Relaxed structures from a DFT study of these cases:
- tricarbonyl(trimethylenemethane)ruthenium adsorbed on aminated monoclinic HfO2(001), with 3.8 bridging NH2 and 3.8 bridging OH per nm²
- the reaction N-H* + Ru(tmm)(CO)3 → N-Ru(CO)3(tmm·H)* (Ru(tmm)(CO)3 = tricarbonyl(trimethylenemethane)ruthenium) on aminated monoclinic HfO2(001), with 3.8 bridging NH2 and 3.8 bridging OH per nm²
- the reaction Ru(tmm)(CO)3 → Ru(tmm)(CO)2* + CO (Ru(tmm)(CO)3 = tricarbonyl(trimethylenemethane)ruthenium) on aminated monoclinic HfO2(001), with 3.8 bridging NH2 and 3.8 bridging OH per nm²
- the reaction O-H* + Ru(tmm)(CO)3 → O-Ru(CO)3(tmm·H)* (Ru(tmm)(CO)3 = tricarbonyl(trimethylenemethane)ruthenium) on aminated monoclinic HfO2(001), with 3.8 bridging NH2 and 3.8 bridging OH per nm²

They can include metastable forms and reference structures, such as a clean host or a free molecule. Learned potentials proposed many of the starting structures, and made any amorphous part.

A slab (C6H30Hf32N8O66Ru), relaxed in r2SCAN+rVV10 with the first 40 atoms held:
143
Lattice="10.179 0 0 0 10.3684 0 0 0 32.5" pbc="T T F"
H 4.284 1.05 6.001
H 9.374 1.047 6
H 4.287 6.232 6
H 9.374 6.232 6.001
H 3.098 2.048 6.49
H 8.188 2.046 6.488
H 3.101 7.232 6.486
H 8.187 7.23 6.488
N 3.767 1.36 6.815
N 8.857 1.359 6.814
N 3.769 6.544 6.813
N 8.856 6.543 6.814
O 4.429 3.962 7.258
O 9.518 3.962 7.258
O 4.428 9.146 7.258
O 9.518 9.146 7.258
H 0.518 0.019 7.366
H 5.608 0.019 7.366
H 0.519 5.203 7.366
H 5.607 5.203 7.37
O 1.145 0.739 7.639
O 6.234 0.739 7.64
O 1.146 5.924 7.638
O 6.234 5.924 7.642
Hf 2.993 4.974 8.156
Hf 8.082 4.974 8.157
Hf 2.992 10.158 8.157
Hf 8.082 10.158 8.157
Hf 5.071 2.412 8.382
Hf 10.161 2.412 8.382
Hf 5.071 7.597 8.382
Hf 10.16 7.596 8.382
O 1.775 3.385 8.637
O 6.864 3.384 8.637
O 1.775 8.568 8.637
O 6.864 8.569 8.637
O 3.574 1.24 9.471
O 8.664 1.239 9.47
O 3.574 6.424 9.47
O 8.663 6.423 9.471
O 4.038 3.897 9.772
O 9.128 3.896 9.773
O 4.038 9.084 9.774
O 9.13 9.081 9.773
O 0.784 1.688 10.327
O 5.867 1.695 10.334
O 0.782 6.872 10.326
O 5.869 6.879 10.333
Hf 2.466 2.774 10.657
Hf 7.554 2.775 10.656
Hf 2.463 7.961 10.655
Hf 7.554 7.962 10.657
Hf 4.698 0.223 11.115
Hf 9.789 0.221 11.11
Hf 4.699 5.404 11.107
Hf 9.785 5.406 11.108
O 1.316 4.292 11.369
O 6.415 4.303 11.364
O 1.321 9.485 11.371
O 6.415 9.496 11.359
O 8.218 1.332 12.047
O 3.131 6.516 12.038
O 8.216 6.515 12.045
O 3.122 1.333 12.065
O 3.625 3.833 12.324
O 8.715 3.836 12.33
O 3.623 9.026 12.324
O 8.717 9.022 12.326
O 0.34 0.869 13.018
O 5.42 0.858 13.03
O 0.34 6.05 13.008
O 5.423 6.038 13.018
Hf 2.056 4.946 13.26
Hf 7.146 4.944 13.268
Hf 2.056 10.136 13.273
Hf 7.152 10.137 13.266
Hf 4.277 2.401 13.734
Hf 9.376 2.402 13.724
Hf 4.296 7.593 13.703
Hf 9.382 7.584 13.717
O 5.98 3.45 14.024
O 0.907 8.639 14.021
O 6.007 8.629 13.997
O 0.886 3.471 14.051
O 7.803 1.277 14.614
O 2.716 6.468 14.589
O 7.807 6.458 14.604
O 2.682 1.28 14.664
O 3.18 3.941 14.875
O 8.276 3.938 14.896
O 3.204 9.139 14.891
O 8.29 9.13 14.896
O 4.968 7.021 15.732
O 10.064 6.989 15.74
O 4.932 1.838 15.78
O 10.047 1.817 15.764
Hf 1.662 2.773 16.004
Hf 6.766 2.757 15.988
Hf 1.693 7.924 15.97
Hf 6.778 7.934 15.959
Hf 3.74 0.209 16.243
Hf 8.835 0.216 16.239
Hf 3.778 5.403 16.181
Hf 8.851 5.388 16.226
O 5.608 9.65 16.619
O 0.548 4.461 16.688
O 5.647 4.476 16.652
O 0.513 9.592 16.664
H 6.227 0.004 16.924
H 1.17 5.174 17.002
H 6.268 5.191 16.962
H 1.114 10.299 17.013
O 7.37 1.208 17.125
O 2.341 6.392 17.118
O 7.414 6.403 17.124
O 2.243 1.199 17.228
N 3.069 3.82 17.489
N 8.087 3.802 17.547
N 3.019 8.985 17.528
N 8.028 8.987 17.542
H 3.773 3.149 17.771
H 3.7 8.288 17.807
H 8.764 3.117 17.868
H 8.676 8.287 17.884
H 2.653 4.173 18.339
H 7.474 9.278 18.34
H 7.58 4.108 18.371
H 2.54 9.276 18.376
H 9.174 0.12 18.843
H 0.798 8.914 19.281
Ru 1.562 1.378 19.472
C 9.571 0.784 19.6
C 1.098 3.186 19.572
O 0.715 4.243 19.836
C 3.388 1.534 19.917
H 8.899 1.574 19.916
C 1.158 9.562 20.074
O 4.491 1.633 20.238
C 0.271 0.194 20.562
H 1.883 9.129 20.753
C 0.849 1.119 21.492
H 0.242 1.939 21.858
H 1.606 0.759 22.177

A slab (C6H30Hf32N8O66Ru), relaxed in r2SCAN+rVV10 with the first 40 atoms held:
143
Lattice="10.179 0 0 0 10.3684 0 0 0 32.5" pbc="T T F"
H 4.284 1.05 6.001
H 9.374 1.047 6
H 4.287 6.232 6
H 9.374 6.232 6.001
H 3.098 2.048 6.49
H 8.188 2.046 6.488
H 3.101 7.232 6.486
H 8.187 7.23 6.488
N 3.767 1.36 6.815
N 8.857 1.359 6.814
N 3.769 6.544 6.813
N 8.856 6.543 6.814
O 4.429 3.962 7.258
O 9.518 3.962 7.258
O 4.428 9.146 7.258
O 9.518 9.146 7.258
H 0.518 0.019 7.366
H 5.608 0.019 7.366
H 0.519 5.203 7.366
H 5.607 5.203 7.37
O 1.145 0.739 7.639
O 6.234 0.739 7.64
O 1.146 5.924 7.638
O 6.234 5.924 7.642
Hf 2.993 4.974 8.156
Hf 8.082 4.974 8.157
Hf 2.992 10.158 8.157
Hf 8.082 10.158 8.157
Hf 5.071 2.412 8.382
Hf 10.161 2.412 8.382
Hf 5.071 7.597 8.382
Hf 10.16 7.596 8.382
O 1.775 3.385 8.637
O 6.864 3.384 8.637
O 1.775 8.568 8.637
O 6.864 8.569 8.637
O 3.574 1.24 9.471
O 8.664 1.239 9.47
O 3.574 6.424 9.47
O 8.663 6.423 9.471
O 4.038 3.897 9.771
O 9.128 3.896 9.774
O 4.039 9.084 9.772
O 9.13 9.082 9.773
O 0.785 1.687 10.328
O 5.868 1.695 10.332
O 0.782 6.872 10.326
O 5.869 6.879 10.332
Hf 2.467 2.773 10.657
Hf 7.554 2.774 10.657
Hf 2.463 7.961 10.654
Hf 7.553 7.963 10.656
Hf 4.698 0.222 11.113
Hf 9.79 0.222 11.112
Hf 4.699 5.405 11.106
Hf 9.784 5.407 11.108
O 1.315 4.291 11.368
O 6.416 4.304 11.362
O 1.32 9.485 11.372
O 6.413 9.493 11.361
O 8.219 1.334 12.048
O 3.129 6.515 12.035
O 8.215 6.516 12.046
O 3.121 1.331 12.068
O 3.625 3.83 12.321
O 8.716 3.836 12.334
O 3.624 9.025 12.319
O 8.713 9.023 12.326
O 0.341 0.874 13.021
O 5.423 0.858 13.023
O 5.422 6.04 13.017
O 0.34 6.051 13.008
Hf 2.059 4.947 13.252
Hf 7.141 4.942 13.269
Hf 2.058 10.136 13.276
Hf 7.152 10.137 13.268
Hf 4.282 2.395 13.733
Hf 9.376 2.404 13.727
Hf 4.299 7.6 13.706
Hf 9.367 7.578 13.715
O 5.982 3.449 14.018
O 0.888 8.646 14.015
O 6.005 8.636 14.007
O 0.889 3.473 14.053
O 7.809 1.277 14.616
O 2.714 6.47 14.58
O 7.79 6.453 14.608
O 2.683 1.274 14.676
O 3.188 3.942 14.873
O 8.272 3.932 14.905
O 3.202 9.139 14.876
O 8.285 9.125 14.899
O 4.958 7.033 15.745
O 10.035 6.994 15.738
O 4.955 1.821 15.752
O 10.069 1.809 15.785
Hf 1.672 7.922 15.942
Hf 1.679 2.775 15.988
Hf 6.763 2.756 15.991
Hf 6.78 7.939 15.981
Hf 8.839 0.211 16.234
Hf 3.752 5.418 16.183
Hf 8.829 5.39 16.234
Hf 3.769 0.198 16.257
O 5.613 4.465 16.648
O 5.633 9.648 16.641
O 0.511 4.444 16.693
O 0.535 9.628 16.68
H 1.142 5.168 16.971
H 6.224 5.171 16.984
H 6.245 10.359 16.977
O 7.402 1.224 17.138
O 2.282 6.378 17.091
O 7.402 6.414 17.137
H 1.141 10.306 17.054
O 2.398 1.255 17.275
N 2.978 3.86 17.469
N 2.969 8.913 17.471
N 8.048 3.823 17.566
N 8.071 9.012 17.564
H 3.678 3.173 17.723
H 3.668 8.231 17.742
H 8.703 3.122 17.892
H 8.725 8.31 17.89
H 2.515 4.116 18.332
H 2.485 9.164 18.327
H 7.51 4.11 18.377
H 7.525 9.294 18.371
H 0.544 0.014 19.361
Ru 3.181 1.23 19.437
H 0.613 2.519 19.38
C 4.488 10.254 19.502
C 4.535 2.52 19.584
O 5.294 9.463 19.74
O 5.379 3.258 19.859
C 1.352 0.027 20.087
C 1.4 2.458 20.125
H 1.658 3.383 20.626
H 1.577 9.448 20.564
C 1.614 1.227 20.804
C 2.839 1.192 21.568
H 3.119 0.262 22.048
H 3.151 2.092 22.084
